Computed values

trigonal discandium carbide (0001)/cubic cadmium selenide (110) interface | r²SCAN+rVV10 | shortest interatomic distance across the interface 2.65 Å | interface dipole barrier -0.227 eV